Simulation summary

| crystal | system | method | remark | result |
|---|---|---|---|---|
| interstitial O near the interface of amorphous ZrO2 on amorphous Al2O3 | 5.1 Å into the amorphous Al2O3 from interface 2, bonded to 2 O at charge +2, bonded to 3 Al at charge -2, Fermi level at the VBM of amorphous ZrO2, against O2 molecules | r2SCAN | one site in one model; its depth differs with its charge; not checked against measurements | formation energy (charge +2) 0.28 eV; formation energy (charge +1) 0.72 eV |
| an O vacancy near the interface of Si2N2O on Si(001) | 0.3 Å into the amorphous Si2N2O from interface 1, at a site bonded to 2 Si, Fermi level at the VBM of Si, against O2 molecules | HISS | one site in one model; includes a wider rearrangement of the stack; not checked against measurements | formation energy (charge 0) 5.53 eV |
| CH3O adsorbed on the Ir(211) surface precovered with 12.8 × 10^14 F atoms/cm² | slab cell with a surface area of 1.09 nm² | optB88-vdW//rev-vdW-DF2 | the same calculation in rev-vdW-DF2 missed its lab check on clean surfaces; the layer rearranges into a higher form than its reference, and a lower one may exist | formation energy (against CH4(g), H2O(g) and H2(g)) 0.94 eV; change in adsorption energy from the clean surface (positive if weaker) 0.76 eV |
| H_ad on the Si-terminated TaSi2(10-12) slab already carrying 7.9 N adatoms per nm² | slab cell with a surface area of 1.53 nm² | rev-vdW-DF2 | this method missed its lab check on clean surfaces; the surface itself rearranges; the search may have missed a lower arrangement of the layer; may include a further rebuilding of the surface | formation energy (against H2(g)) -1.20 eV; change in adsorption energy from the clean surface (positive if weaker) -0.84 eV |
| near-interface Ga vacancy, SiO2 on the polar faces of GaN | 3.3 Å into GaN from interface 1, Ga-face (0001) GaN against SiO2, site bonded to 4 N, EF at the GaN VBM, μ_Ga from α-Ga | r2SCAN | one site in one model; a broken-symmetry spin state; not checked against measurements | formation energy (charge +1) 7.15 eV |
| interstitial H near the interface of HfO2 on Ge(001) | 3.8 Å into the amorphous HfO2 from interface 1, the upper (001) face of Ge against HfO2, bonded to 1 O at charge +1, bonded to 3 Hf at charge -1, Fermi level at the VBM of Ge, against H2 molecules | r2SCAN | one site in one model; includes a wider rearrangement of the stack; its rebonding leaves an atom further out short of a bond; not checked against measurements | formation energy (charge 0) 1.04 eV; formation energy (charge -1) 1.00 eV |
| CH2OH adsorbed on N(CH3)2-precovered Mo(321) with 3.6 N(CH3)2 per nm² | slab cell with a surface area of 1.11 nm² | RPBE//rev-vdW-DF2 | the same calculation in rev-vdW-DF2 missed its lab check on clean surfaces | formation energy (against CH4(g), H2O(g) and H2(g)) 2.65 eV; change in adsorption energy from the clean surface (positive if weaker) 1.67 eV |
| CH2CCHC adsorbed on Al/Ru-terminated RuAl(110) | - | RPBE//rev-vdW-DF2 | the same calculation in rev-vdW-DF2 missed its lab check | formation energy (against CH4(g) and H2(g)) 5.57 eV |
| fluorine substituting for oxygen in amorphous indium gallium oxide with In:Ga = 3:1 | where the host O had bonds of 1.85 Å to Ga and 2.17, 2.31 and 2.32 Å to In, Fermi level at the bottom of the conduction band, with respect to 1/2 F2 and 1/2 O2 | r2SCAN | a learned potential made the glass; not checked against measurements; one site in one model | formation energy (charge +1) -0.93 eV |
| interstitial fluorine in amorphous gallium zinc oxide (Ga:Zn = 1:1) | mean over sites, EF = E_CBM, vs. ½F2 | HSE06 (relaxed in HSE06) | a learned potential made the glass; not checked against measurements | formation energy (charge -1) -3.67 eV |
| V_O near an interface of HfO2/SiO2/Si(001) | 0.1 Å into the amorphous SiO2 from interface 3, the second interface of SiO2 with HfO2, at a site bonded to 3 Hf, Fermi level at the VBM of Si, against O2 molecules | HISS | one site in one model; not checked against measurements | formation energy (charge +1) 5.82 eV; formation energy (charge 0) 6.35 eV |
| C vacancy (V_C) near the SiO2/4H-SiC(1-100) interface | 0.2 Å into the 4H-SiC from interface 2, at a site bonded to 1 O + 3 Si, Fermi level at the VBM of 4H-SiC, against graphite | HISS | one site in one model; the defect moves or rebonds away from this site; not checked against measurements | formation energy (charge +2) -3.46 eV |
| Co(CH2CHCH2)(CO)2 on Co/Si-terminated CoSi2(110) | - | RPBE//rev-vdW-DF2 | the same calculation in rev-vdW-DF2 missed its lab check | formation energy (against Co(s), CH4(g), H2O(g) and H2(g)) 6.50 eV |
| O-vacancy defect near the Hf0.5Zr0.5O2(100) (orthorhombic)/Al2O3 (amorphous) interface | 0.7 Å into the amorphous Al2O3 from interface 1, at a site bonded to 2 Al + 1 Hf, Fermi level at the VBM of orthorhombic Hf0.5Zr0.5O2, against O2 molecules | HSE06 | one site in one model; a lower structure may be missing; not checked against measurements | formation energy (charge +2) -2.71 eV |
| SiH2I adsorbed on the F-precovered (14.5 nm⁻²), Si-terminated (112) surface of tetragonal MoSi2 | slab cell with a surface area of 1.24 nm² | rev-vdW-DF2 | this method missed its lab check on clean surfaces; the surface itself rearranges; the layer rearranges into a higher form than its reference, and a lower one may exist; the layer has a lower arrangement that the search missed; may include a further rebuilding of the surface | formation energy (against SiH4(g), HI(g) and H2(g)) -0.71 eV; change in adsorption energy from the clean surface (positive if weaker) 1.00 eV |
| one H sitting in an O vacancy of amorphous In-Sn oxide having In:Sn = 5:1 | mean across sites, EF at CBM, reservoirs ½O2 and ½H2 | HSE06 | a learned potential made the glass; not checked against measurements | formation energy (charge +1) 2.44 eV |
| silicon on the aluminum site near the interface of a-Al2O3 on a-InGa3Zn2O8 | 0.3 Å into the amorphous Al2O3 from interface 2, at a site bonded to 4 O, Fermi level at the VBM of amorphous InGa3Zn2O8, against Si and fcc Al | r2SCAN | one site in one model; not checked against measurements | formation energy (charge +1) -1.47 eV |
| atomic H adsorbed on Ru/Si-terminated CsCl-type RuSi(110) precovered with 3.1 Cl per nm² | slab cell with a surface area of 0.97 nm² | RPBE//rev-vdW-DF2 | the same calculation in rev-vdW-DF2 missed its lab check on clean surfaces | formation energy (against H2(g)) -0.13 eV; change in adsorption energy from the clean surface (positive if weaker) -0.04 eV |
| Rh(100) with adsorbed cyclo-CCH(O)CH2CH2CCHCHCH | - | RPBE//rev-vdW-DF2 | the same calculation in rev-vdW-DF2 missed its lab check | formation energy (against H2O(g), CH4(g) and H2(g)) 10.19 eV |
| AlH(CH3) adsorbed on the mixed aluminum/scandium-terminated (111) face of Al3Sc already covered with 5.2 iodine atoms per square nanometer | slab cell with a surface area of 1.16 nm² | r²SCAN+rVV10//rev-vdW-DF2 | the same calculation in rev-vdW-DF2 missed its lab check on clean surfaces | formation energy (against Al(s) and CH4(g)) 0.00 eV |
| interstitial H near the interface of Al2O3 on Si(001) | 0.5 Å into the amorphous Al2O3 from interface 1, the upper (001) face of Si against Al2O3, bonded to 1 O at charge +1, bonded to 1 Al at charge -1, Fermi level at the VBM of Si, against H2 molecules | HSE06 | one site in one model; its rebonding leaves an atom further out short of a bond; not checked against measurements | formation energy (charge 0) 0.74 eV |
| In on Al's site near the interface of Al2O3 on As-terminated In0.5Ga0.5As(001) | 0.4 Å into the amorphous Al2O3 from interface 1, the upper As-terminated (001) face of In0.5Ga0.5As against Al2O3, at a site bonded to 4 O, Fermi level at the VBM of In0.5Ga0.5As, against tetragonal In and fcc Al | r2SCAN | one site in one model; includes a wider rearrangement of the stack; not converged with the cell's size; not checked against measurements | formation energy (charge -1) 3.97 eV; formation energy (charge -2) 3.94 eV |
| CNH on the Al-terminated (110) surface of D0₂₃ ZrAl3 | - | r²SCAN+rVV10//rev-vdW-DF2 | the same calculation in rev-vdW-DF2 missed its lab check | formation energy (against CH4(g), NH3(g) and H2(g)) 2.31 eV |
| Rh(C2H4) on the Al/Rh-terminated (110) surface of RhAl at an initial Al(CH3) coverage of 4.0 nm⁻² | slab cell with a surface area of 1.01 nm² | RPBE//rev-vdW-DF2 | the same calculation in rev-vdW-DF2 missed its lab check on clean surfaces | formation energy (against Rh(s), CH4(g) and H2(g)) 1.59 eV; change in adsorption energy from the clean surface (positive if weaker) -0.74 eV |
| indium on the aluminum site near the interface of a-Al2O3 on a-In3GaZn2O8 | 5.3 Å into the amorphous Al2O3 from interface 1, at a site bonded to 5 O, Fermi level at the VBM of amorphous In3GaZn2O8, against tetragonal In and fcc Al | HSE06 | one site in one model; a hybrid's energy for a metal is a doubtful reference; not checked against measurements | formation energy (charge 0) 4.71 eV |
| Hf(MeCp)2(NH) adsorbed on Hf/N-terminated HfN(100) | - | rev-vdW-DF2 | this method missed its lab check; an adsorbate's ring lies on the surface, and has nearly left its metal | formation energy (against Hf(s), CH4(g), NH3(g) and H2(g)) 8.14 eV |
| Ni(Me-amd) adsorbed on Si-terminated NiSi2(111) precovered with 15.6 Ni per nm² | 1.15 nm² cell, Me-amd: N,N'-dimethylacetamidinate | r²SCAN+rVV10//rev-vdW-DF2 | the same calculation in rev-vdW-DF2 missed its lab check on clean surfaces | formation energy (against Ni(s), CH4(g), NH3(g) and H2(g)) 3.87 eV; change in adsorption energy from the clean surface (positive if weaker) 1.06 eV |
| missing O atom near the interface of noncrystalline Al2O3 with the β-Ga2O3(-201) surface | 1.1 Å into the β-Ga2O3 from interface 1, at a site bonded to 3 Ga, Fermi level at the VBM of β-Ga2O3, against O2 molecules | r2SCAN | one site in one model; not converged with the cell's size; not checked against measurements | formation energy (charge +2) 1.50 eV |
| interstitial oxygen in amorphous gallium zinc oxide (Ga:Zn = 5:1) | at a site where it rests at charge 0 as a peroxide ion, with O bonded to Ga at 1.89 Å, and O bonded to Ga at 1.93 Å, Ga at 1.96 Å, Fermi level at the conduction band minimum, against ½O2 | HSE06 (relaxed in HSE06) | a learned potential made the glass; not checked against measurements, and a related check on crystals missed; one site in one model; a lower form of another sort isn't counted | formation energy (charge -1) 0.08 eV |
| SiHC(CH3)(NCH3)2 on the Ni/Si-terminated NiSi(010) surface (b < a < c setting) | - | optB88-vdW//rev-vdW-DF2 | the same calculation in rev-vdW-DF2 missed its lab check | formation energy (against CH4(g), NH3(g), SiH4(g) and H2(g)) 2.34 eV |
| interstitial O atom in the vicinity of the a-HfO2/a-Al2O3 interface | 4.4 Å into the amorphous HfO2 layer from interface #2, charge-+2 geometry bonded to 1 Hf + 2 O, charge--2 geometry bonded to 3 Hf, EF at a-HfO2 VBM, against the O2 molecule | r2SCAN | one site in one model; not converged with the cell's size; not checked against measurements | formation energy (charge -1) 1.52 eV; formation energy (charge -2) 1.57 eV |
| atom of hydrogen bound to the Si-terminated (112) face of tetragonal WSi2 already covered with 12.1 extra silicon atoms per square nanometer | slab cell with a surface area of 1.24 nm² | optB88-vdW//rev-vdW-DF2 | the same calculation in rev-vdW-DF2 missed its lab check on clean surfaces; the surface itself rearranges | formation energy (against H2(g)) -0.28 eV; change in adsorption energy from the clean surface (positive if weaker) 0.30 eV |